First-principles data

[DFT (PBEsol)] La2Ni4AgP3 [P-4m2], neutral La vacancy, 30-atom cell: mean density of states in a window of roughly ±0.4 eV centred on EF = 0.599 states/eV per atom
[r2SCAN meta-GGA] Co [P6/mmm], (0001) surface, 10.4 Å thick film: mean density of states in a window of roughly ±0.2 eV centred on EF = 0.618 states/eV per atom, spin polarisation of the electronic states near the Fermi level = -53.24 %, largest local magnetic moment (spin contribution) = 2.124 μ_B
[DFT (PBEsol)] MgSc2Au [P4/mmm], Mg-site Ag, site fraction 1/8: ΔE_sub = -0.42 eV
[DFT-LDA] Ag6SnSb [P-6m2]: theoretical Eg = 0.00 eV
[MACE-MPA-0 (machine-learned potential)] Sc5Bi2Sb2Te [C2/m]: G_VRH = 39.13 GPa, polycrystalline Young's modulus (Hill) = 96.95 GPa, maximum zone-centre phonon frequency ω_max of the modelled cell = 193.7 cm⁻¹, Sc5Bi4Te–Sc5Sb4Te mixing energy (I4/m endmembers as reference) = 1.178 meV atom⁻¹, Poisson's ratio (Hill) = 0.239, speed of sound (longitudinal, polycrystalline) = 4.221 km s⁻¹
[DFT (PBEsol)] CaMgGa3 [I-4m2], (100) surface, 6.3 Å thick film (remark: doubtful: the cells may differ in a second way, such as a distortion that only some of them made, so their differences needn't come from the stated change): mean density of states in a window of roughly ±0.2 eV centred on EF = 0.671 states/eV per atom
[SCAN] AuCu2Sn [Amm2], Cu-site Li (site 2 of 3), dopant: Li, 25%: mean density of states in a window of roughly ±0.4 eV centred on EF = 0.259 states/eV per atom
[BEEF-vdW] FeNi5B6 [Amm2], neutral vacant B site (site 2 of 4), supercell of 36 atoms: mean density of states in a window of roughly ±0.4 eV centred on EF = 0.403 states/eV per atom, spin polarisation of the electronic states near the Fermi level = -7.80 %, M_tot per cell = 3.053 μ_B, largest local magnetic moment (spin contribution) = 1.073 μ_B
[PET-MAD-S 1.6 (machine-learned potential)] Ra2YMoO6 [Fm-3m]: G_VRH = 63.38 GPa, polycrystalline Young's modulus (Hill) = 161.4 GPa, elastic constant C11 = 225.9 GPa, elastic constant C12 = 64.93 GPa, elastic constant C44 = 53.98 GPa, Poisson's ratio (Hill) = 0.273
[DFT (PBEsol)] Rh7Pt [Fm-3m], Pt-site Ni, site fraction 1/4: mean density of states in a window of roughly ±0.4 eV centred on EF = 1.411 states/eV per atom
[HSE06 hybrid DFT] Nb4MoSi3 [C2/c], Mo-site W, site fraction 1/4: mean density of states in a window of roughly ±0.4 eV centred on EF = 0.459 states/eV per atom
[DFT (PBEsol)] Li2ScMnS4 [P2/m], neutral Cu interstitial, 32-atom cell: mean density of states in a window of roughly ±0.4 eV centred on EF = 0.248 states/eV per atom, spin polarisation of the electronic states near the Fermi level = 62.26 %, M_tot per cell = 16.98 μ_B, largest local magnetic moment (spin contribution) = 3.837 μ_B